According to r2SCAN+U, CaMoO3 (P21/c) has an elastic stiffness constant C46 of -1.5 GPa. According to r2SCAN, CaPt2Zn (#166) (remark: metallic, and in good metals electrons carry most of the heat) has a bulk/shear modulus ratio of 2.29, a longitudinal speed of sound of 4.28 km s⁻¹, a S-wave velocity VS of 2.25 km s⁻¹, an average speed of sound of 2.51 km s⁻¹, a Debye characteristic temperature of 286 K and a minimum phonon thermal conductivity of 0.71 W/(m·K).